DFT results

We ran DFT-PBEsol on Sc incorporated on the Y sublattice in hexagonal YCu₂Zn₃ (P6/mmm) (1 in 6) and found that its substitution energy is 0.43 eV.
We ran DFT-r2SCAN on Mg incorporated on the In sublattice (site 3 of 6) in monoclinic In₆AlAs₄Sb₃ (Cm) (1 in 18) and found that its lattice constant a is 7.620 Å, its lattice constant b is 4.398 Å, its lattice constant c is 25.47 Å, its mean distance from the doped site to its 4 nearest neighbours is 2.629 Å and its change in volume per atom is -0.621 %.
We ran DFT-r2SCAN on a neutral Zn-site vacancy in hexagonal SrZn₃Ga₂ (P6/mmm) (36-atom cell, from the pure elements) and found that its formation energy is 0.56 eV.
We ran SevenNet-0 (machine-learned potential) on tetragonal MnFe₆PtNi₈ (I4mm) and found that its shear modulus (Hill average) is 48.81 GPa, its Young's modulus (Hill average) is 132.5 GPa, its elastic constant C11 is 177.7 GPa, its elastic constant C12 is 136.7 GPa, its elastic constant C13 is 134.3 GPa and its elastic constant C33 is 238.0 GPa.
We ran optB88-vdW on a neutral Pd antisite on the Te site (site 1 of 2) in hexagonal SrPdTe (P6̄m2) (36-atom cell, from the pure elements) (remark: doubtful: it includes the strain energy of another functional's geometry) and found that its formation energy is 2.00 eV.
We ran DFT-PBEsol on monoclinic Y₄ScGa₃C₄O₄ (Pm) and found that its formation energy is -1.52 eV/atom.
When N incorporated on the S sublattice (3-fold site) in monoclinic CoS₂Cl₂ (C2/m) (1 in 12) is calculated with DFT-HSE06, the computed widest gap near the Fermi level is 0.853 eV, the computed gap between filled and empty levels is 0.367 eV, the net spin moment of the cell is 1 μB and the largest spin moment on one atom is 0.433 μB.
When an orthorhombic SnGeTe₃(010) slab (Ima2) (18.9 Å film) is calculated with DFT (LDA) (remark: doubtful), the work function is 4.60 eV.